Calculated properties

DD-r2SCAN predicts that substitutional phosphorus on the silicon site paired with a silicon vacancy (P_Si–V_Si) in α-quartz SiO2 (N↑ − N↓ equivalent to 1 μB at q = -2 and 0 μB at q = -3, higher-lying local minimum at q = -2) (remark: one charge is never the lowest (negative U); an unsure charge correction; such barriers missed their lab check, and real ones can be far lower) has a classical barrier to electron trapping by the defect in charge state -2, from configuration-coordinate curves of 1.06 eV and a Marcus barrier height for electron trapping at the defect with charge -2 of 0.93 eV.
DFT (r2SCAN) predicts that an O atom (bonded to 4 Zn at 1.95 to 2.11 Å) in a-InZnO (In:Zn = 1:5) (sample 5, generated by quenching, no defect introduced) (remark: such values missed their lab check; a learned potential made the glass) has a ¹⁷O quadrupole coupling constant (C_Q) of 3.42 MHz and a η (EFG) of 0.89.
DFT (r2SCAN) gives a Zn atom (bonded to 3 O and 1 H; to 4 O without the defect; 1.71 Å from the defect) at interstitial H (charge -1; as H on metal; nearest metals Zn at 1.6 Å, Zn at 1.7 Å, Zn at 2.5 Å, Zn at 3.0 Å and Ga at 3.0 Å) in amorphous Ga-Zn oxide (Ga:Zn = 1:5) (remark: not checked against measurements; a learned potential made the glass; usually not the lowest form at this charge; includes a lasting rearrangement of the glass; without the cell's charged background, about 0.2 eV higher per unit of positive charge; with the core hole its sign may differ) a Zn 1s BE shift (initial state only) vs. mean Zn BE of the defect-free film of 0.47 eV and an initial-state zinc 1s core-electron binding energy minus that of the same atom without the defect of 0.30 eV.
LC-ωPBE-D3(BJ)/SMD//B3LYP-D4 predicts that the aqueous cleavage of the Si-Si bond of SiF-Si under the dimer of a nine-atom cage cut from Si(100) and capped with H (a cluster model of silicon) by water (3 further explicit waters, in pure water, an alternative to the lowest path found, associative path) (remark: this method missed its lab check; rough, as a constrained structure stands in for a saddle) has a maximum Gibbs energy rise from the reactants or any minimum to a later transition state at 25 °C of 102.6 kJ mol⁻¹.
r2SCAN-D4/SMD//B3LYP-D4 with no outer waters predicts that the aqueous conversion of [Ta(C2O4)2(OH)2(H2O)]⁻ (pentagonal bipyramidal, singlet, ligand bound by 4 carboxyl O) to [Ta(C2HO4)(C2O4)(OH)3]⁻ (octahedral, singlet, ligand bound by 3 carboxyl O, protonated at carboxyl O) (balanced by liquid water; ligand, in any protonation state: oxalate) (remark: not checked against measurements) has a standard Gibbs energy difference (products − reactants) at 25 °C of 15.1 kJ mol⁻¹.
HSE06-D3(BJ)//r2SCAN+rVV10 gives the reaction Pd(C2H5)* + Cl* → Pd vacancy + PdCl(C2H5)(g) at a top Pd atom (originally bonded to 4 Cl) on α-PdCl2(110) slab (in-plane supercell area: 1.55 nm2) (remark: not checked against measurements) a ΔE_des of the etch product of 3.79 eV.
rev-vdW-DF2 gives an ordered monolayer of the phosphonic acid C10H6F17O3P (R-PO(OH)2 → RPO3H* + H*, R = 1H,1H,2H,2H-perfluorodecyl, H* on a surface anion) on bare tetragonal SrTiO3(001), TiO2-ended (1.65 molecules/nm², 1 per cell) (remark: this kind of calculation missed its lab check; such tilts were far too large) a θ_tilt of the chains (vs surface normal) of 65 deg.
HSE06 on r2SCAN+rVV10 geometries gives Pca2₁ ZrO2 ((101) film, +2% biaxial strain, homogeneous switching with exchange of the polar and spacer layers) a theoretical energy gap (at the transition state) of 5.7 eV.
r2SCAN+rVV10 predicts that polar Pca2₁ HfO2 containing Y on 6.25% of cation sites together with compensating O-site vacancies on 1.56% of O sites (film orientation (111), biaxial strain -3%, one Hf30Y2O63 SQS, switching path: uniform, via Pbcm, oxygen through the cation planes) (remark: this method missed its lab check; real films switch at far lower fields) has an intrinsic Ec from the steepest slope of the path (forward) of 15.5 MV/cm and an intrinsic coercive field from the maximum slope of the switching path, backward of 15.1 MV/cm.
ωB97M-V//ωB97X-D3(BJ) gives the gas-phase ligand exchange RhCl3 + SiH2Cl2 → RhHCl2 + SiHCl3 (remark: not checked against measurements; DFT didn't confirm the whole path; a ground state's spin is unsure; part of the path wasn't followed, so the barrier may be higher) a transition-state enthalpy at 298 K relative to the separated reactants, triplet path of -35.2 kJ mol⁻¹.
HSE06+D3(BJ)//r2SCAN+rVV10 predicts that a single Re adatom on β-Si3N4(10-10) with 4.5 NH2 and 4.5 NH per nm² (no reaction with the surface) (remark: the same calculation in r2SCAN+rVV10 missed its lab check) has an energy required to remove the adatom from the surface to vacuum as a free atom of 0.75 eV.
r2SCAN on r2SCAN+rVV10 geometries gives a surface Cu atom (bonded to 9 Cu, and to In of the adsorbate; level with the adsorbate-free surface's top heavy atom; one of 3 alike) beside intact adsorbed (3-dimethylaminopropyl)dimethylindium on adsorbate-free Cu (111) facet (surface coverage 1.14 nm⁻²) (remark: partly dissociated, with a bond stretched by over 18%; at best metastable, as a reacted form is lower) a net Bader charge of the copper atom in the ground state of -0.05 e, a Bader charge on Cu in the core-hole state, including the charge of the hole of 0.45 e and a spread of the Cu 2p3/2 initial-state shifts across like atoms (highest minus lowest) of 0.12 eV.
RPBE//r2SCAN+rVV10 predicts that the etch reaction 1/2 Y2O3(s) + 3 HCl(g) + en(g) → YCl3(en)(g) + 1.5 H2O(g) (en = ethylenediamine) of solid Y2O3 [Ia-3] (remark: only r2SCAN+rVV10 has a lab check's verdict) has a total reaction energy per atom removed of -1.60 eV.
rev-vdW-DF2 on r2SCAN+rVV10 geometries gives one Cl atom on free-standing graphene with a 21.8° tilt boundary of pentagons and heptagons (remark: r2SCAN+rVV10 missed the one such barrier measured; bonds of the sheet break open; a lower site may be missing; the atom probably desorbs more easily than it passes; partly strain, at r2SCAN+rVV10's lattice constant) an energy barrier for passing through the sheet from the landing site of 8.25 eV.
RPBE//rev-vdW-DF2 gives the reaction 2 RuCp2(g) + 3 SiHCl3(g) + 13 H2(g) → Ru2Si3(s) + 10 C2H4(g) + 9 HCl(g) (remark: this method missed its lab check, putting depositions too far uphill) a ΔrG at 300 °C, pi = 1 bar for every gas of 0.07 eV.
r2SCAN on PBEsol geometries gives a random distribution of N on the Si sublattice of orthorhombic TiSi [Pnma, no. 62] (12% of Si sites, equivalent to 6.2 per 100 total lattice sites) (remark: many defects may have changed form on relaxing) an electronic density of states at the Fermi energy, N(EF) of 0.43 states/(eV atom).
DFT (PBEsol) gives diffusion of the Si self-interstitial along the coincidence interface of B20 CoSi(001) with Ti(0001) (near-coincidence match 6:15, rotated through 0°, Ti layer strained in plane by 3.4% and -0.5%) (remark: the same calculation in r2SCAN missed its lab check; an idealized interface; metastable, as the host can rebuild around the defect; not relaxed in its magnetic state; the defect's lowest form includes an antisite, and might come apart; the interface was relaxed in a higher electronic state) an E_segr vs the same defect in bulk CoSi (<0 = bound) of -5.95 eV.
ωB97X-D3(BJ) gives the product complex of the vapor-phase ligand redistribution IrCl(CO)3 + AlI3 → IrI(CO)3 + AlClI2 (in the singlet electronic state) a r(Ir–Cl) of the scissile bond of 4.49 angstrom, a bond order (Mayer) of the Ir–Cl bond broken on going from reactants to products of 0.00, a r(Al–I) of the scissile bond of 2.57 angstrom, a bond order (Mayer) of the Al–I bond broken on going from reactants to products of 0.78, an Ir–I separation for the bond created by the reaction of 2.76 angstrom and a Mayer bond order for the iridium–iodine bond established in the course of the reaction of 0.41.
r2SCAN+rVV10 predicts that dimethylaminotrimethylsilane adsorbed on the bare (110) surface of GaSb (not dissociated, surface concentration 0.63E14 cm-2) has a distortion energy of the surface on adsorption of 0.38 eV, an adsorbate deformation energy of 0.27 eV, an adsorbate-surface interaction energy relative to the deformed fragments of -1.67 eV and a non-local dispersion part of the adsorption energy of -0.49 eV.
DFT (PBEsol) gives titanium-substituted rock-salt MgO with 2 Mg vacancies, 2 Ti for Mg per 16 formula units (lowest-energy arrangement found, stress-free relaxation, SG C2/m, pseudocubic axes chosen so a ≤ b ≤ c, single domain at 0 K with strain fixed) (remark: not checked against measurements; r2SCAN+rVV10 misses the rise in permittivity seen in real (Be,Mg)O films) a relative permittivity εr in the b direction from the D–E chord between ±1 MV/cm of 19.8, an induced polarisation along the b axis at 1 MV/cm of 1.67 μC/cm2 and a stored energy density at 1 MV/cm along the b axis of 0.83 J/cm³.
HISS + one-dimensional multiphonon theory with HSE06 coupling gives interstitial oxygen (O_i) in polar orthorhombic HfO2 [Pca2_1, no. 29] (N↑ − N↓ equivalent to 0 μB at q = +2 and 1 μB at q = +1, higher-lying local minimum at q = +2) (remark: a lower electronic state was found; one charge is never the lowest (negative U); one vibration describes it poorly; from an extrapolated curve; other routes probably dominate; such values missed their lab check badly, and real capture can be far faster) a direct NMP electron capture cross section, 300 K, charge state +2 of 1.3e-14 cm².
optB86b-vdW gives a two-layer PtSSe on PtS2 heterostructure in the AbC CaB stacking, with Se-Pt-S sequence from the bottom in the top layer (atomic planes listed from the bottom, A/B/C for anions, layers strained to share one in-plane unit cell) (remark: not checked against measurements; sensitive to the choice of valence shells) an interlayer sliding energy measured from the AbC AbC registry of 107.98 meV per unit cell and a spacing of the atomic planes bounding the van der Waals gap of 3.665 angstrom.
harmonic transition-state theory on rev-vdW-DF2 predicts that the reaction MoO(OH)Cl2* → MoO2Cl2* + H* on Si-terminated Mo5Si3(110) (remark: this method missed its lab check on barriers) has a lg(k_rev/s⁻¹) at 300 °C, site-normalised, unit coverages of 3.7.
DFT (PBEsol) gives (Be, Hf) co-doped layered hexagonal GaN with 25% Be and 25% Hf on the cation sites, layers held flat (zero external stress, random alloy modelled by one Ga24Be12Hf12N48 SQS) (remark: not checked against measurements) a relative energy (wurtzite phase = 0) of 205.6 meV per formula unit.
rev-vdW-DF2 gives the band of the skeletal bend at C bonded to O and three W (mixed with the W-C stretch of C bonded to O and three W; skeletal bend at W bonded to C, O and 10 W; one mode per cell) at the reacting site after the step Ru(dmbd)(CO)3 → Ru(dmbd)(CO)2* + CO* (dmbd = 2,3-dimethylbutadiene) on bare (110)-oriented W (slab model with a cell area of 1.1 nm²) (remark: such values missed their lab check in r2SCAN+rVV10; the product may have lower forms) an ω_harm of 321 cm^-1.
LDA on r2SCAN+rVV10 geometries predicts that a free-standing (111) film of 5 cation layers cut from non-polar orthorhombic (Pbcn) Hf0.5Zr0.5O2 (indexed on a 4.9 × 5.7 × 5.2 Å cell, Hf and Zr in alternate planes, with 2 × (O replaced by NH) on each face per 48 Å² cell) (remark: not checked against measurements; the bare film is only metastable; it may have no barrier to the lower form; only metastable) has a formation energy per NH replacing one O of the pristine slab, using NH3 and producing H2O (negative if favorable) of 1.132 eV.
RPBE//rev-vdW-DF2 predicts that the reaction Ni(CH2CHCH2)(Cp)* + H* → Ni(CH2CHCH2)* + CpH* on Ni/Si-terminated NiSi(111) precovered with 2.6 H per nm² (periodic surface cell of 1.16 square nanometres) (remark: the layer rearranges into a higher form than its reference, and a lower one may exist; DFT didn't follow the whole path) has a transition-state energy relative to the separately adsorbed reactants of 0.92 eV.
DFT (PBEsol) gives (Sc, N)-codoped rock-salt MgO (1 Sc replacing Mg, 1 N replacing O, 16 formula units) (lowest-energy arrangement found, stress-free relaxation, SG I4mm, pseudocubic axes chosen so a ≤ b ≤ c, single domain at 0 K with strain fixed) (remark: the same calculation in r2SCAN+rVV10 missed its lab check; r2SCAN+rVV10 misses the rise in permittivity seen in real (Be,Mg)O films) an avg. static dielectric constant κ of 11.4, a static dielectric constant ε0 in the a direction of 11.3, a static κ along the b axis of 11.3 and a static permittivity parallel to the c axis of 11.7.
HISS gives substitutional phosphorus on the silicon site paired with a germanium vacancy (P_Si–V_Ge) in zinc-blende SiGe (chemically ordered alloy, total spin moment of 0 μ_B in the -1 charge state and 1 μ_B in the -2 charge state) (remark: the same atoms are lower as another defect; a lower electronic state was found; such values missed their lab check) an E(q = -1, Req of q = -2) − E(q = -1, Req of q = -1) of 0.26 eV, a Huang-Rhys parameter for charge state -1, from the relaxed geometry of charge state -2 of 18, an effective vibrational quantum ħΩ at charge -1 along the generalized coordinate Q between charge states -1 and -2 of 14 meV, an E(q = -2, Req of q = -1) − E(q = -2, Req of q = -2) of 0.15 eV, a Huang-Rhys parameter for charge state -2, from the relaxed geometry of charge state -1 of 16 and an effective vibrational quantum ħΩ at charge -2 along the generalized coordinate Q between charge states -1 and -2 of 10 meV.
hybrid DFT (HSE06) predicts that Eu-doped, O-deficient tetragonal ZrO2 (P42/nmc) with Eu on 12.5% of cation sites and compensating vacancies on 3.12% of O sites (zero external stress, random alloy modelled by one Zr28Eu4O62 SQS) (remark: not checked against measurements; the tetragonal cell is distorted, and is tetragonal only on average; 4f levels left out) has a theoretical energy gap (counting any defect levels) of 5.6 eV.
LAK on r2SCAN geometries predicts that an In atom (bonded to 6 O and 1 H; to 6 O without the defect; 2.43 Å from the defect) at interstitial H (charge -1; as H on metal; nearest metals In at 2.0 Å, In at 2.1 Å, In at 2.1 Å, In at 2.4 Å and In at 4.0 Å) in amorphous In-Ga oxide (In:Ga = 3:1) (remark: such values missed their lab check, which had only other elements; a learned potential made the glass; usually not the lowest form at this charge) has a ¹¹⁵In quadrupolar coupling constant C_Q of -206 MHz.
ωB97M-V/SMD//B3LYP-D4 with no outer waters gives [Hf(HPO4)(H2O)6]²⁺(aq) + H3PO4(aq) ⇌ [Hf(H2PO4)2(H2O)6]²⁺(aq) (ligand, in any protonation state: phosphate) (remark: not checked against measurements, and ωB97M-V/SMD's mean absolute error on binding constants is 9.3 log units) a log K at 25 °C of 6.8 and a standard molar Gibbs energy of reaction at 25 °C of -38.8 kJ mol⁻¹.